Calculated properties

- amorphous InGaZnO$_4$ quenched at 3 K/ps, H atom (neighbours Zn at 2.21 Å (which has 4 O); nearest O at 2.52 and 2.57 Å; H at 0.767 Å) at an O vacancy holding two H (charge +1; as H2; the missing O was bonded to 1 In, 1 Ga and 1 Zn; nearest metals In at 2.1 Å, Zn at 2.4 Å, Zn at 2.9 Å, Ga at 3.0 Å and Ga at 3.2 Å): LAK on r2SCAN geometries (remark: not checked against measurements; a learned potential made the glass; it may ionize in a larger cell; this form is never the stable one in HSE06) isotropic ¹H HFCC 130 MHz, ¹H HFCC (smallest-magnitude principal component) 128 MHz, principal hyperfine parameter A$_{ii}$ of ¹H (second largest in magnitude) 129 MHz, principal ¹H hyperfine coupling constant of greatest magnitude 132 MHz